Calculated properties

[PBE+D3(BJ)] rutile magnesium fluoride, oxygen on the fluorine site (O(F)), on 1 of 16 sublattice sites (remark: doubtful: it includes the strain energy of another functional's geometry): substitution energy = 3.73 eV
[DFT (PBE)] monoclinic zirconium titanate (ZrTiO₄) [C2/m], vanadium on the titanium site, on 1 of 6 sublattice sites (remark: doubtful: it includes the strain energy of another functional's geometry): substitution energy = 2.30 eV
[MACE-MPA-0 (machine-learned potential)] orthorhombic gallium (Ga) [Cmce], magnesium substitutional (Mg(Ga)), on 1 of 32 sublattice sites: substitution energy = -0.04 eV
[DFT (r2SCAN)] Th3Tl5 [Cmcm], Sn substituting for Tl (site 2 of 3), 1 in 20: substitution energy = -0.53 eV
[RPBE] β-Si3N4 [P63/m], Ga substituting for Si, 1 in 12 (remark: doubtful: it includes the strain energy of another functional's geometry): substitution energy = 3.54 eV
[SevenNet-l3i5+D3(BJ) (machine-learned potential)] Y2Sc3N5 [C2/m], O substituting for N (next to 3 Sc and 3 Y), 1 in 15: substitution energy = -3.20 eV
[DFT (LDA)] Al3NPAs [P3m1], Si substituting for P, 1 in 4 (remark: doubtful: it includes the strain energy of another functional's geometry): substitution energy = 2.37 eV
[DFT (PBE)] CuPt-ordered InGaP2 [R3m], Si substituting for P (next to 1 P), 1 in 14 (remark: doubtful: it includes the strain energy of another functional's geometry): substitution energy = 1.16 eV
[DFT (r2SCAN)] rhombohedral ZrLi₂TeO₆ [R3], mercury on the lithium site (Hg(Li)) (site 2 of 2), on 1 of 8 sublattice sites (remark: doubtful): substitution energy = 5.91 eV
[DFT (PBEsol)] trigonal Zn₂CdS₃ [P3m1], copper on the cadmium site (Cu(Cd)), on 1 of 4 sublattice sites: substitution energy = 0.99 eV
[DFT (r2SCAN)] α-cadmium sulphate, indium on the cadmium site (In(Cd)), on 1 of 4 sublattice sites (remark: doubtful: it includes the strain energy of another functional's geometry): substitution energy = 1.21 eV
[PET-OMat-S (machine-learned potential)] monoclinic GeSi₂O₆ [C2], antimony on the germanium site (Sb(Ge)), on 1 of 4 sublattice sites: substitution energy = 2.52 eV